r2SCAN with half a core hole predicts that an O atom (neighbours In at 2.11 Å (which has 5 O), In at 2.12 Å (5 O), In at 2.13 Å (5 O); 2.81 Å from the defect) at an O vacancy (charge 0; the missing O was bonded to 1 In, 1 Ga and 1 Zn; nearest metals Ga at 1.7 Å, Zn at 1.8 Å, In at 2.4 Å, Zn at 3.2 Å and In at 3.4 Å) in amorphous-phase InGaZnO₄ (broadening of 1 eV, energy axis shifted so the ZnO peak matches experiment) (remark: not checked against measurements; a learned potential made the glass) has a peak cross-section of the O K-edge absorption (1st of 3 peaks) of 1.42 Mb, a peak cross-section of the O K-edge absorption (2nd of 3 peaks) of 0.65 Mb and a peak cross-section of the O K-edge absorption (3rd of 3 peaks) of 0.55 Mb.
LAK with a full core hole on r2SCAN geometries gives an O atom (of a hydroxyl; neighbours In at 2.18 Å (which has 6 O), In at 2.23 Å (5 O), In at 2.36 Å (6 O); H at 0.984 Å; 0.98 Å from the defect) at interstitial H (charge +1; as a hydroxyl; nearest metals In at 2.5 Å, In at 2.6 Å, In at 2.9 Å, In at 3.1 Å and In at 3.3 Å) in amorphous-phase In₂O₃ (broadening of 1 eV, energy axis shifted so the ZnO peak matches experiment) (remark: not checked against measurements; a learned potential made the glass; the structure isn't a minimum in HSE06) a peak cross-section of the O K-edge absorption (1st of 2 peaks) of 1.27 Mb and a peak cross-section of the O K-edge absorption (2nd of 2 peaks) of 1.13 Mb.
r2SCAN with a full core hole predicts that an O atom (neighbours Ga at 1.87 Å (which has 4 O), Ga at 1.97 Å (4 O), Zn at 2.05 Å (6 O), Zn at 2.06 Å (4 O)) in amorphous In-Ga-Zn oxide (In:Ga:Zn = 2:1:2) (defect-free, quenched sample 3, 1 eV broadening, energy scale calibrated to ZnO's measured peak) (remark: not checked against measurements; a learned potential made the glass) has a peak cross-section of the O K-edge absorption (1st of 3 peaks) of 1.76 Mb, a peak cross-section of the O K-edge absorption (2nd of 3 peaks) of 1.01 Mb and a peak cross-section of the O K-edge absorption (3rd of 3 peaks) of 0.41 Mb.